Calculated properties

compound  symmetry  system  theory  remark  formation energy [eV]
In₃AlGa₂N₆  P31m, #157  neutral N vacancy (next to 1 Ga and 3 In), 36-atom cell, from the pure elements  MACE-MPA-0 (machine-learned potential)  -  0.99
W₂Nb₂AsP₃  Fmm2, #42  neutral W-on-Nb antisite defect, 24-atom cell, from the pure elements  PBE  doubtful: it includes the strain energy of another functional's geometry  1.25
HfTiO4  P-421m  neutral Ti-on-Hf antisite, 24-atom cell, from the pure elements  PET-OMAD-S+D3(BJ) (machine-learned potential)  -  1.49
Zn₄SnSiO₈  I4̄, #82  neutral Zn vacancy, 28-atom cell, from the pure elements  PBEsol+D3(BJ)  doubtful: it includes the strain energy of another functional's geometry  6.46
In₂Ga₂SSe₃  P3m1, #156  neutral In interstitial, under -0.5% of biaxial strain in the (0001) plane, 32-atom cell, from the pure elements  revPBE+D3(BJ)  doubtful: it includes the strain energy of another functional's geometry  1.50
ThRu₂Ge₂  I4/mmm, #139  neutral Ru-on-Th antisite defect, 25-atom cell, from the pure elements  rVV10  doubtful: it includes the strain energy of another functional's geometry  4.64
Zn5C2Te  P31m  neutral Zn vacancy (site 2 of 2), under -2% of biaxial strain in the (0001) plane (on the ordered crystal's own axes), 24-atom cell, from the pure elements  WC  -  2.18
tungstenite (WS₂)  P6₃/mmc, #194  neutral S interstitial, 24-atom cell, W-rich  MACE-MPA-0 (machine-learned potential)  doubtful: it includes the strain energy of another functional's geometry  3.82
CrTiHfN₃  Imm2, #44  neutral Cr vacancy, 30-atom cell, from the pure elements  MACE-MPA-0 (machine-learned potential)  -  -0.20
Ca₃PI₃  Pm3̄m, #221  neutral I vacancy, 28-atom cell, from the pure elements  LDA  doubtful  4.06
PtCuAl₃  P3m1, #156  neutral Al-on-Cu antisite defect, 30-atom cell, from the pure elements  LDA  doubtful: it includes the strain energy of another functional's geometry  1.08
Ga₂Al₂AsSb₃  Pm, #6  neutral Ga-on-Sb antisite defect (site 1 of 3), 32-atom cell, from the pure elements  r2SCAN  doubtful  1.83
Hf2TiC3  P-3m1  neutral O interstitial, 24-atom cell, from the pure elements  WC  doubtful: it includes the strain energy of another functional's geometry  0.84
In₃Ga₃PAs₅  Pmm2, #25  neutral As vacancy (site 2 of 3), 24-atom cell, from the pure elements  PBEsol  -  2.47
BiSbSeTe2  -  neutral Sb vacancy (next to 1 Se and 5 Te) in a sheet, 20-atom cell, from the pure elements  PBE  doubtful  1.51
ordered W₀.₅Mo₀.₅S₂  P6̄m2, #187  neutral W vacancy, 24-atom cell, from the pure elements  PET-MAD-S 1.6+D3(BJ) (machine-learned potential)  -  5.63
VMoSTe₃  P3m1, #156  neutral S-on-Mo antisite defect, 24-atom cell, from the pure elements  rVV10  -  3.82
ordered Sn₀.₇₅Si₀.₂₅C  P4̄3m, #215  neutral Sn-on-Si antisite defect, 32-atom cell, from the pure elements  LDA  -  1.82
WMo₃S₄Se₄  P3m1, #156  neutral Se vacancy (site 3 of 4), 36-atom cell, from the pure elements  optB88-vdW  doubtful: it includes the strain energy of another functional's geometry  2.44
ordered Zr₀.₅Ti₀.₅N  P4/mmm, #123  neutral N vacancy (next to 2 Ti and 4 Zr), 32-atom cell, from the pure elements  PBEsol  -  3.41
Zr₂CS MAX phase  -  neutral S interstitial, 32-atom cell, from the pure elements  PET-OMAD-S (machine-learned potential)  -  4.65
Li₄Zn₄As₃P  P4̄3m, #215  neutral Li-on-Zn antisite defect, 24-atom cell, from the pure elements  PET-OMat-S+D3(BJ) (machine-learned potential)  -  -0.27
Zr₄CN₃  Pmmm, #47  neutral N interstitial, 32-atom cell, from the pure elements  PBEsol  doubtful: it includes the strain energy of another functional's geometry  2.03
IrRhAl₄  I4/mmm, #139  neutral interstitial N atom, 24-atom cell, from the pure elements  LDA  doubtful: it includes the strain energy of another functional's geometry  -1.79
CrO₃  Ama2, #40  neutral O vacancy (site 2 of 3), 32-atom cell, O-rich  rVV10  -  1.41
WMo₂CrN₄  P3̄m1, #164  neutral N vacancy (next to 3 Cr and 3 Mo), 32-atom cell, from the pure elements  PBE  -  1.15
Rh  -  neutral interstitial O atom, 27-atom cell, from the pure elements  PBEsol  -  1.83
WC  R3m, #160  neutral C interstitial, 28-atom cell, C-rich  PET-MAD-S 1.6 (machine-learned potential)  doubtful: it includes the strain energy of another functional's geometry  4.73
IrO2  P42/mnm  neutral O interstitial, 24-atom cell, Ir-rich  PBE  -  4.68
ZrMoSe₄  P6̄m2, #187  neutral Zr-on-Mo antisite defect, 24-atom cell, from the pure elements  rVV10  -  -1.49
GaAlNP  P3m1, #156  neutral N vacancy (next to 4 Al), under -1% of biaxial strain in the (0001) plane (on the ordered crystal's own axes), 32-atom cell, from the pure elements  PBE  doubtful: it includes the strain energy of another functional's geometry  4.69
CuAl7  C2/m  neutral Cu vacancy, 32-atom cell, Al-rich  SevenNet-l3i5 (machine-learned potential)  -  0.52